Calculated properties

When a free-standing (-111) film of 10 cation layers cut from monoclinic (P21/c) Hf0.5Zr0.5O2 (Hf and Zr in alternate planes, bare) is calculated with r²SCAN+rVV10 (remark: not checked against measurements), the average bond distance in metal layer 1 counting from the face with the higher vacuum energy is 2.115 Å, the average bond distance in metal layer 2 counting from the face with the higher vacuum energy is 2.134 Å, the average bond distance in metal layer 3 counting from the face with the higher vacuum energy is 2.134 Å, the average bond distance in metal layer 4 counting from the face with the higher vacuum energy is 2.134 Å, the average bond distance in metal layer 5 counting from the face with the higher vacuum energy is 2.134 Å and the average bond distance in metal layer 6 counting from the face with the higher vacuum energy is 2.134 Å. We ran r²SCAN+rVV10 on an antipolar Pbca HfO$_{2}$ (211) slab in vacuum (5 cation layers) (Miller indices referred to a 10.0 × 5.2 × 5.0 Å cell, under -3% biaxial strain, clean surfaces) (remark: not checked against measurements) and found that its bond length averaged over cation layer 1 as counted from each of the two surfaces is 2.090 Å, its bond length averaged over cation layer 2 as counted from each of the two surfaces is 2.107 Å and its bond length averaged over cation layer 3 as counted from each of the two surfaces is 2.107 Å. We ran r²SCAN+rVV10 on a T-phase (P42/nmc) ZrO$_{2}$ (101) film with 5 layers of metal ions and vacuum on both sides (atomic oxygen chemisorbed as peroxide, 4 per side in each 45 Å² surface cell, axes of the 3.6 × 3.6 × 5.2 Å cell) (remark: not checked against measurements) and found that its average bond distance in metal layer 1 counting from the face with the higher vacuum energy is 2.156 Å, its average bond distance in metal layer 2 counting from the face with the higher vacuum energy is 2.134 Å, its average bond distance in metal layer 3 counting from the face with the higher vacuum energy is 2.151 Å, its average bond distance in metal layer 4 counting from the face with the higher vacuum energy is 2.133 Å and its average bond distance in metal layer 5 counting from the face with the higher vacuum energy is 2.158 Å.